4H-SiC, F–vacancy complex (Fᵢ–V(Si)), on the quasi-cubic site of Si, net spin 2 μB at charge -1 and 1 μB at charge -2 | DFT-HSE06 (remark: the spin is unsure; such values missed their lab check) | PL band width W(0 K) for hole capture by the -2 state 0.34 eV
ZrC [Fm-3m], in tension along [110], other stresses relaxed | DFT-PBEsol (remark: the same calculation in r2SCAN missed its lab check; in r2SCAN an instability sets in before the peak) | theoretical tensile strength, taken at the first true-stress peak 54.4 GPa
ferroelectric orthorhombic HfO₂, Sr–Sr complex (Sr(Hf)–Sr(Hf)), charge 0, spin 1, about C1 symmetry, nucleus: O with 1 O at 2.07 Å and 4 Hf at 2.16 to 2.27 Å, 2.07 Å from the atom with the most spin | DD-PBE0 on HSE06 geometries (remark: the electron may be partly the host's own) | isotropic ¹⁷O HFCC -37.8 MHz | A_dip(¹⁷O) (A∥ = A_iso + 2A_dip) -28.1 MHz | ¹⁷O nuclear quadrupole coupling e²Qq/h -5.48 MHz | Voronoi spin population of the atom 0.342 electrons
ZB GaAs, interstitial W atom (Wᵢ), charge +2, spin 1, about C3v symmetry, nucleus: As with 4 Ga at 2.38 to 2.47 Å, 5.07 Å from the atom with the most spin, mean of 3 alike | DD-PBE0 on HSE06 geometries (remark: the isotropic part lacks core polarization) | isotropic part of the ⁷⁵As hyperfine interaction 15.5 MHz | axial component T of the As-75 hyperfine tensor (A∥ = a_iso + 2T) 4.06 MHz
hydroxylated (1̄11) surface of monoclinic ZrO₂ with 4.5 bridging OH groups per nm², band of the bend of OH bonded to Hf and Zr (mixed with the Hf-O stretch of O bonded to Hf and Zr; bend of OH bonded to Zr; the 2nd highest in wavenumber of 3 such; one mode per cell) at the reacting site after the step O-HfCl3* + H2O → O-HfCl2(OH)* + HCl (earlier: HfCl4 binds at O-H and loses Cl as HCl), 1.3 nm² cell | DFT-PBEsol (remark: not checked against measurements; the product may have lower forms; rough, from few k-points) | infrared intensity per cell, sum of the two in-plane polarizations 66 km/mol
amorphous In-Zn oxide (In:Zn = 5:1), In atom (bonded to 5 O and 1 H; to 6 O without the defect; 1.91 Å from the defect) at an O vacancy holding two H (charge +2; as one H on metal and a hydroxyl; the missing O was bonded to 2 In and 1 Zn; nearest metals Zn at 1.9 Å, In at 2.3 Å, In at 2.5 Å, Zn at 2.7 Å and In at 3.4 Å) | DFT-r2SCAN (remark: not checked against measurements; a learned potential made the glass; without the cell's charged background, about 0.2 eV higher per unit of positive charge; with the core hole its sign may differ) | initial-state In 1s core-level binding energy shift relative to the In average in the defect-free film 0.24 eV | In 1s BE shift (initial state only, same atom, defective minus pristine) 0.18 eV
Al₆Re [Cmcm], 0.2 at.% excess Re | RPBE + transition-state theory with r2SCAN vibrations (remark: the same calculation in r2SCAN missed its lab check on diffusion in compounds; a lower path may exist) | diffusion activation energy Q in the b direction at 300 °C for net transport of entire formula units (not tracer diffusion) 2.46 eV | log10[D_f.u. (cm² s⁻¹)] for net mass transport, not tracer diffusion, at 100 °C, ∥ b -34.8 | log10[D_f.u. (cm² s⁻¹)] for net mass transport, not tracer diffusion, at 300 °C, ∥ b -23.2 | log10[D_f.u. (cm² s⁻¹)] for net mass transport, not tracer diffusion, at 400 °C, ∥ b -20.0
Mo [Im-3m], randomly placed Nb atoms on Mo sites, 12.0 per 100 lattice sites | LDA on PBEsol geometries | electronic density of states at the Fermi energy, N(E_F) 0.53 states/(eV atom)
RuO₂ [P4₂/mnm], rutile-type structure, in tension along [001], other stresses relaxed | DFT-r2SCAN (remark: past the first instability in r2SCAN) | lateral strain normal to both the tensile axis and [100] at 15% elongation -3.5 % | lateral strain normal to both the tensile axis and [100] at 17.5% elongation -3.8 % | lateral strain normal to both the tensile axis and [100] at 20% elongation -4.1 % | lateral strain normal to both the tensile axis and [100] at 21.2% elongation -4.2 % | lateral strain normal to both the tensile axis and [100] at 22.5% elongation -4.3 % | lateral strain normal to both the tensile axis and [100] at 23.8% elongation -4.4 %
monoclinic Ga₂O₃, As on the Ga site (As(Ga)), on the Ga site with 6 O neighbours at a mean 2.00 Å, net spin 1 μB at charge +1 and 0 μB at charge 0, in a metastable form at charge +1 | HISS (remark: one charge is never the lowest (negative U); this method missed its lab check) | (0/1+) defect level above the top of the valence band 3.18 eV | (0/1+) defect level below the bottom of the conduction band 2.21 eV
amorphous In-Ga mixed oxide with a molar In-to-Ga ratio of 1:1, O atom (bonded to 2 In and 1 Ga; 3.64 Å from the defect) at interstitial H (charge +1; as a hydroxyl; nearest metals Ga at 2.5 Å, In at 2.6 Å, In at 2.9 Å, Ga at 3.1 Å and Ga at 3.2 Å) | DFT-r2SCAN (remark: such values missed their lab check; a learned potential made the glass) | ¹⁷O quadrupole coupling C_Q (eQV_zz/h) 3.42 MHz | EFG asymmetry parameter η 0.36
wurtzite ZnO [P6₃mc], As on the O site (As(O)), net spin 1 μB at charge 0 and 0 μB at charge -1 | HSE06 + one-dimensional multiphonon theory (remark: from an extrapolated curve; other routes probably dominate; such values missed their lab check badly, and real capture can be far faster) | hole trapping cross-section at 300 K, direct multiphonon mechanism, trap charge -1 before capture 3.1e-21 cm² | hole trapping cross-section at 150 K, direct multiphonon mechanism, trap charge -1 before capture 2.3e-22 cm² | hole trapping cross-section at 450 K, direct multiphonon mechanism, trap charge -1 before capture 4.2e-20 cm² | hole trapping coefficient at 300 K via direct multiphonon emission, trap charge state -1 prior to capture 2.8e-14 cm³/s | apparent activation energy E_σ for hole capture at charge -1, from the cross-section near 300 K 0.15 eV
Ge-I, substitutional Cu (Cu(Ge)), at the measured lattice, charge -2, spin 1/2, about Cs symmetry | PBEsol on HSE06 geometries (remark: probably depends on the cell's size; sensitive to the k-mesh) | total spin-up minus spin-down population of the Cu atoms 0.12 electrons | total spin-up minus spin-down population of the Ge atoms 0.88 electrons
clean InAs(001)-β2(2×4), reaction PH3(g) → PH2* + H* (dissociative adsorption; PH2 goes to the In atom and H to the As atom) at a threefold atom at the trench's edge and the dimer atom that it bears (bare In and bare As), 2.96 nm² cell | r2SCAN+rVV10 | ΔZPE‡ (transition state minus adsorbed state) -0.10 eV | zero-point energy correction to the transition-state energy relative to the separated reactants -0.04 eV | zero-point energy correction to the adsorption energy before reaction 0.06 eV | ΔZPE of reaction (separated reactants → product) 0.02 eV
TiAl₃ [I4/mmm], Re on the Al site (Re(Al)), the lowest of the inequivalent sites | PBEsol on r2SCAN geometries (remark: not checked against measurements) | heat of solution of rhenium (references: bulk Re and bulk Al) 1.00 eV
reaction Ir(C2H4)2(acac)* → Ir(C2H4)2* + acac* on Ir(111) precovered with 5.0 C2H5 per nm², 1.61 nm² cell, acac: acetylacetonate | optB88-vdW//rev-vdW-DF2 (remark: the same calculation in rev-vdW-DF2 missed its lab check on clean surfaces' barriers; the barrier may be too high, as the path starts above the reactants' lowest state; DFT didn't follow the whole path; it binds differently on the clean surface) | change in transition-state energy from the clean surface, with both energies relative to the gas 3.95 eV
Pt [Fm3̄m], S bound to a monovacancy, S next to 8 Pt | DFT-r2SCAN (remark: run without spin, though r2SCAN would give the crystal moments; rough, from a coarse k-mesh) | defect relaxation volume 3.6 Å³
γ-InSe (R3m) with P on 6.25% of the Se sites (1.1×10²¹ cm⁻³), bulk layered crystal, periodic array of neutral dopants, site beside 3 In (in its layer's lower half, along z), at the undoped r2SCAN+rVV10 lattice, site symmetry 3m, no spin-orbit coupling | HSE06 on r2SCAN+rVV10 geometries (remark: not checked against measurements; another form is close in energy, and other methods may prefer it) | ratio of free-hole concentration to dopant concentration 1
amorphous In-Ga mixed oxide with a molar In-to-Ga ratio of 1:5, O atom (bonded to 3 Ga at 1.89 to 2.02 Å), defect-free, quenched sample 8 | LAK on r2SCAN geometries (remark: such values missed their lab check; a learned potential made the glass) | ¹⁷O quadrupole coupling C_Q (eQV_zz/h) 4.58 MHz
gaseous Fe(CO)2(PF3), name: dicarbonyl(trifluorophosphine)iron | ωB97M-V//ωB97X-D3(BJ) (remark: not checked against measurements; a ground state's spin is unsure) | AEA 1.62 eV
reaction Ru(tmm)(CO)3* → Ru(CO)3* + tmm* on Al-terminated RuAl(100) precovered with 6.2 CH3 per nm², 1.61 nm² cell, tmm: trimethylenemethane | RPBE//rev-vdW-DF2 (remark: a lower path may have been missed; DFT didn't follow the whole path; the saddle is mainly another motion than the bond's breaking) | TS energy vs. gas-phase reactant 3.85 eV
bixbyite In2O3 [Ia-3], Hg on In's site, charge 0, spin 1/2, on the In site with 6 O at a mean 2.19 Å, about C2 symmetry, nucleus: In with 6 O at 2.16 to 2.19 Å, 2.19 Å from the atom with the most spin, mean of 2 alike | DFT-HSE06 (remark: the isotropic part lacks core polarization) | ¹¹⁵In hyperfine A-tensor eigenvalue with the smallest absolute value -40.2 MHz | A(¹¹⁵In) principal value (second largest in magnitude) -44.3 MHz | principal ¹¹⁵In hyperfine coupling constant of largest magnitude -44.9 MHz
a-InGaZnO (In:Ga:Zn = 10:1:1), O atom (bonded to 3 In and 1 Ga; 3.28 Å from the defect) at an O vacancy (charge +2; the missing O was bonded to 4 In; nearest metals In at 2.3 Å, In at 2.5 Å, In at 2.5 Å, In at 3.1 Å and In at 3.6 Å) | DFT-r2SCAN (remark: such values missed their lab check; a learned potential made the glass) | ¹⁷O quadrupole coupling C_Q (eQV_zz/h) 3.40 MHz | EFG asymmetry parameter η 0.77
aqueous reaction in which HCl breaks the Sn-O bond of the Sn(OH)₃-OSn(OH)₂CH₃ cluster (a model for a tin-oxo metal oxide resist), 3 further explicit waters, etchant at 1 mol/L, its parts already together, a path on which the metal first binds the new group | PBE0-D3(BJ)/SMD//B3LYP-D4 (remark: this method missed its lab check; the change with temperature is unreliable; the metal has fewer neighbors than in many solids, so may react far more easily than its film; the metal may hold too few waters; ωB97M-V's barriers on metals are below measured ones; forms with a further bridge, which can be much lower, were left out) | log10 of the pseudo-first-order Eyring rate constant per bond in s⁻¹ at 80 °C and 1 mol/L preassociated etchant 7.7